Simulation summary

crystal	case	method	remark	result
gas-phase reaction MoHF5 → MoF4 + HF	-	ωB97M(2)//PBE0-D3(BJ)	not checked against measurements	reaction enthalpy at 298 K -47.2 kJ/mol
reaction SiCl4(g) + SiHCl3(g) → Si2Cl6(g) + HCl(g)	-	PBE0-D3(BJ)//ωB97X-D3(BJ)	not checked against measurements	reaction enthalpy at 298 K 79.0 kJ/mol
gas-phase reaction Hf(nPr)Cl3 → HfHCl3 + propene	-	r²SCAN-D4//PBE0-D3(BJ)	not checked against measurements	reaction enthalpy at 298 K 134.4 kJ/mol
the gas-phase reaction GaH2(OSiMe3) → GaH + SiMe3(OH)	-	ωB97M(2)//PBE0-D3(BJ)	not checked against measurements	reaction enthalpy at 298 K 145.2 kJ/mol
gas-phase reaction AlH(CH3)2 → Al(CH3)2 + H	-	r²SCAN+rVV10//PBE0-D3(BJ)	not checked against measurements	reaction enthalpy at 298 K 339.3 kJ/mol
gas-phase oxidative addition RhCp + CH3CH2I → Rh(C2H5)CpI	-	PW6B95-D3(BJ)//ωB97X-D3(BJ)	the same calculation in ωB97M-V missed its lab check on transition metals' reaction enthalpies	reaction enthalpy at 298 K -249.7 kJ/mol
the gas-phase ligand exchange RhCl(CO)2 + AlH3 → RhH(CO)2 + AlH2Cl	-	CCSD(T)//ωB97X-D3(BJ)	not checked against measurements	reaction enthalpy at 298 K -79.8 kJ/mol
gas-phase ligand exchange Ir(MeCp)(chd) + AlH3 → IrH(chd) + AlH2(MeCp)	chd: 1,3-cyclohexadiene	PBE0-D3(BJ)//ωB97X-D3(BJ)	not checked against measurements	reaction enthalpy at 298 K 152.8 kJ/mol
the gas-phase reaction ZnH(SH) → Zn + H2S	-	ωB97M-V//PBE0-D3(BJ) in PySCF	not checked against measurements	reaction enthalpy at 298 K 73.9 kJ/mol
gas-phase abstraction Ru(dmbd)(CO)3 + H → Ru(CH3C(CH2)C(CH2)CH2)(CO)3 + H2	dmbd: 2,3-dimethylbutadiene	PW6B95-D3(BJ)//ωB97X-D3(BJ)	the same calculation in ωB97M-V missed its lab check on transition metals' reaction enthalpies	reaction enthalpy at 298 K -48.6 kJ/mol
gas-phase reaction Rh(Me-amd)(CO)2 → Rh(Me-amd)(CO) + CO	Me-amd: N,N'-dimethylacetamidinate	ωB97M(2)//PBE0-D3(BJ)	not checked against measurements	reaction enthalpy at 298 K 221.9 kJ/mol
gas-phase reaction RuCl3 + NH3 → RuCl2(NH2) + HCl	-	PBE0-D3(BJ)	not checked against measurements; a ground state's spin is unsure	reaction enthalpy at 298 K 35.9 kJ/mol; reaction entropy at 298 K and 1 bar -18 J/(mol K)
gas-phase reaction PH2(tBu) + HF → PH2F + isobutane	-	ωB97M-V//PBE0-D3(BJ)	-	reaction enthalpy at 298 K -28.6 kJ/mol; Gibbs energy of reaction at 298 K and 1 bar -35 kJ/mol; Gibbs energy of reaction at 500 K and 1 bar -38 kJ/mol; Gibbs energy of reaction at 700 K and 1 bar -40 kJ/mol
reaction BCl3(g) + Si2H6(g) → BCl2SiH3(g) + SiH3Cl(g)	-	PW6B95-D3(BJ)//ωB97X-D3(BJ)	not checked against measurements	reaction enthalpy at 298 K 5.4 kJ/mol
gas-phase reaction Ta(NMe2)5 → TaH(NMe2)4 + MeN=CH2	-	r²SCAN-D4//PBE0-D3(BJ)	not checked against measurements	reaction enthalpy at 298 K 161.7 kJ/mol
bimolecular oxidative-addition reaction between Ru(CO)4(g) and SiH2Cl2(g) producing RuH(SiHCl2)(CO)4(g)	-	PBE0-D3(BJ)//ωB97X-D3(BJ)	the same calculation in ωB97M-V missed its lab check on transition metals' reaction enthalpies	reaction enthalpy at 298 K -152.0 kJ/mol
the gas-phase reaction Ru(acac)2(CO)2 → Ru(acac)(CO)2 + acac	acac: acetylacetonate	CCSD(T)//PBE0-D3(BJ)	not checked against measurements	reaction enthalpy at 298 K 319.4 kJ/mol
gas-phase reaction BiH2(CF3) → BiH + CHF3	-	ωB97M-V//PBE0-D3(BJ)	not checked against measurements; spin-orbit coupling is treated only roughly	reaction enthalpy at 298 K -33.7 kJ/mol; Gibbs energy of reaction at 298 K and 1 bar -71 kJ/mol; Gibbs energy of reaction at 500 K and 1 bar -95 kJ/mol; Gibbs energy of reaction at 700 K and 1 bar -119 kJ/mol
gas-phase reaction SiMe3(NHSiMe3) + H2O → SiMe3(OH) + SiMe3(NH2)	-	PBE0-D3(BJ)	not checked against measurements	reaction enthalpy at 298 K -25.5 kJ/mol; reaction entropy at 298 K and 1 bar 37 J/(mol K)
vapor-phase conversion of TiF4 and Al(C2H5)3 into Ti(C2H5)F3 and Al(C2H5)2F by exchange of ligands	-	CCSD(T)//ωB97X-D3(BJ)	not checked against measurements	reaction enthalpy at 298 K -34.4 kJ/mol
gas-phase reaction Al(NEtMe)3 + HF → AlF(NEtMe)2 + HNEtMe	-	r²SCAN-D4//PBE0-D3(BJ)	not checked against measurements	reaction enthalpy at 298 K -111.6 kJ/mol
gas-phase reaction WOBr4 + SiH4 → W(O)HBr3 + SiH3Br	-	ωB97M-V//PBE0-D3(BJ) in PySCF	not checked against measurements	reaction enthalpy at 298 K -21.0 kJ/mol
gas-phase reaction Hf(N(CH3)2)4 + SiH3NHSiH3 → Hf(N(SiH3)2)(N(CH3)2)3 + HN(CH3)2	second reactant: a molecular model of an imide bridge; surface modeled: silicon nitride	ωB97M-V//ωB97X-D3(BJ)	not checked against measurements	reaction enthalpy at 298 K -32.5 kJ/mol; Gibbs energy of reaction at 100 °C and 1 bar -26.4 kJ/mol; Gibbs energy of reaction at 200 °C and 1 bar -25.5 kJ/mol; Gibbs energy of reaction at 300 °C and 1 bar -24.7 kJ/mol; Gibbs energy of reaction at 400 °C and 1 bar -24.0 kJ/mol
bimolecular oxidative-addition reaction between Co(CH2CHCH2)(CO)2(g) and SiH2Cl2(g) producing CoH(CH2CHCH2)(SiHCl2)(CO)2(g)	-	PBE0-D3(BJ)//ωB97X-D3(BJ)	the same calculation in ωB97M-V missed its lab check on transition metals' reaction enthalpies; a species has a lower, rearranged form; the bond is only partly broken in the product	reaction enthalpy at 298 K -51.1 kJ/mol